formula  space group  case  method  remark  result
Ca2Pd9Sb4  P-3m1  neutral Ca vacancy, 45-atom cell, from the pure elements  GGA-PBEsol  -  defect formation energy 2.47 eV
Co3Nb2Ru (10-10)  P6_3/mmc, #194  8.2 Å slab  HSE  doubtful: it includes the strain energy of another functional's geometry  surface energy σ 2.23 J m-2
Ca2SrZn3 (110)  P4/mmm, #123  10.4 Å slab  optB88-vdW  -  density of states within about 0.2 eV of the Fermi energy 0.899 states/eV per atom
La2SiO5  P21/c  Bi substituting for Si, 1 in 4  HSE  -  unit cell dimension a 9.413 Å; b 7.802 Å; lattice parameter c 6.992 Å; avg. dopant–NN distance (4 neighbors) 2.069 Å; ΔV_atom/V_atom 3.807 %
KLi2F3  I4/mmm  (100) surface, 9.4 Å film  HSE  -  ⟨dNN⟩ 2.007 Å; extent of the slab's atomic coordinates along the surface normal 7.728 Å; separation of the closest pair of atoms 1.802 Å
Ba2CaS2Se2Sr  P2/m, #10  -  GGA-PBEsol  doubtful  conduction-band effective mass 0.41 m0
Hf6NbC7  R-3m  neutral N interstitial, 42-atom cell, from the pure elements  r²SCAN  doubtful  defect formation energy 3.05 eV
BaAu2InBi  I-4m2  (100) surface, 9.4 Å film  HSE  -  work function φ 3.69 eV
CaGe3O9Sn  C2, #5  -  MACE-MPA-0 (machine-learned potential)  -  shear modulus (VRH average) 46.52 GPa; Hill-averaged Young's modulus 120.6 GPa; highest Γ-point phonon frequency of the simulation cell 826.6 cm^-1; mixing enthalpy with respect to C2 CaGe4O9 and C2 CaSn4O9 -42.88 meV/atom; Voigt-Reuss-Hill Poisson ratio ν_VRH 0.297; polycrystalline longitudinal sound velocity 5.917 km s⁻¹
Se6TaZr2  R-3, #148  -  rVV10  -  lowest optical phonon frequency at Γ (imaginary shown as negative) 59.25 cm^-1
ScAgH4Cr2O10  P-1  V substituting for Cr, 1 in 6  r2SCAN+rVV10  -  total magnetic moment per cell 1 μ_B; highest spin moment of any atom 0.456 μ_B
InAlAsSb  R3m  (11-20) surface, 4.3 Å film  HSE  -  ⟨dNN⟩ 2.560 Å; extent of the slab's atomic coordinates along the surface normal 3.199 Å; separation of the closest pair of atoms 2.396 Å
HgSiTe4Tl2 (001)  I-42m, #121  10.5 Å slab  GGA-PBEsol  doubtful  work function φ 4.97 eV
Al5Mo  P6_322, #182  Ti substitutional on Al (site 3 of 3), 1 of 30 replaced  GGA-PBEsol  -  density of states within about 0.4 eV of the Fermi energy 0.255 states/eV per atom
FeO4P  C2, #5  As substitutional on P, 1 of 4 replaced  GGA-PBEsol  -  unit cell dimension a 7.357 Å; b 7.713 Å; lattice parameter c 5.203 Å; avg. dopant–NN distance (4 neighbors) 1.696 Å; ΔV_atom/V_atom 1.412 %
beta-HNSr (110)  -  10.4 Å slab  r2SCAN+D4  -  electron affinity χ 1.29 eV
AsBiSr  C2/c, #15  -  rev-vdW-DF2  doubtful  density of states within about 0.4 eV of the Fermi energy 0.329 states/eV per atom
BPt2Rh4Sc2  I4/mmm, #139  neutral Rh antisite on the Pt site, 36-site supercell  SOGGA  -  density of states within about 0.4 eV of the Fermi energy 0.650 states/eV per atom
AlCuGa4  I4/mcm, #140  neutral vacant Al site, relative to the pure elements, supercell of 24 atoms  r²SCAN  -  defect formation energy -0.01 eV
Ca2TiRh4As3  P-4m2  -  HSEsol  -  density of states within about 0.4 eV of the Fermi energy 0.411 states/eV per atom
Ti3Co2RuSi3  Amm2  -  GGA-PBEsol  -  formation energy from the elements -0.86 eV/atom
Al5Sc2Zr (100)  I4/mmm, #139  6.1 Å slab  r2SCAN+D3(BJ)-ATM+SOC  -  work function φ 3.89 eV
Mo4Ta3W2  P-3m1, #164  neutral vacant Mo site (next to 1 Mo, 4 Ta and 3 W), 36-site supercell  GGA-PBEsol  -  density of states within about 0.4 eV of the Fermi energy 0.574 states/eV per atom
Y10In3Te3  P-62m  neutral In vacancy, 32-atom cell  r2SCAN+D3(BJ)-ATM  -  density of states within about 0.4 eV of the Fermi energy 0.789 states/eV per atom
NbSnTiV (110)  F-43m, #216  4.5 Å slab  r²SCAN  doubtful  magnetization M 0.14 μB per atom
Ba2CaO4Sr  P2/m, #10  neutral vacant Ba site (site 1 of 2), relative to the pure elements, supercell of 32 atoms  r2SCAN+D4  -  defect formation energy 6.63 eV
AlAs3Ga2  R3, #146  neutral vacant As site (site 2 of 4), relative to the pure elements, supercell of 48 atoms  HSE  doubtful: it includes the strain energy of another functional's geometry  defect formation energy 4.24 eV
Co2Hf3Zn3 (10-10)  P-62m, #189  5.8 Å slab  GGA-PBEsol  -  theoretical band gap Eg 0.00 eV
AuZn2Zr  F-43m, #216  -  r²SCAN  -  unit cell dimension a 6.470 Å; density 10.28 g/cm³; ⟨dNN⟩ 2.801 Å; separation of the closest pair of atoms 2.801 Å
CoMgSc2  P4/mmm, #123  Hf substitutional on Sc, 1 of 16 replaced  HSE  doubtful: it includes the strain energy of another functional's geometry  ΔE_sub 0.32 eV
AgAuCuIn2Sn  Pmm2, #25  -  GGA-PBEsol  -  density of states within about 0.4 eV of the Fermi energy 0.347 states/eV per atom; mixing enthalpy with respect to P-4m2 Au2AgIn2Sn and P-4m2 Cu2AgIn2Sn 4.422 meV/atom
Ga2In2Se3Te  Cm, #8  neutral Te antisite on the Se site (site 2 of 3), 48-site supercell  optPBE-vdW  -  theoretical maximum bandgap in the neighbourhood of the Fermi energy 0.439 eV; theoretical HOMO-LUMO gap 0.439 eV